Computed values

Crystal & Space group & Case & Functional & Median free path (heat carriers) [nm] & Median speed (heat carriers) [km/s] & Median lifetime (heat carriers) [ps] \\
\hline
stibivanite (VSb2O5) & C2/c & at 600 K & r2SCAN+U & 4.8 & 2.1 & 2.6 \\
alpha-Ta5Si3 & I4/mcm, #140 & temperature: 300 K & r2SCAN meta-GGA & 90 & 2.9 & 28 \\
orthorhombic Pb2Sb2O7 & Ima2, #46 & temperature: 600 K & r2SCAN meta-GGA & 0.93 & 1.6 & 0.84 \\
In2Se3 & R-3c & at 300 K & r2SCAN+rVV10 & 24 & 1.8 & 12 \\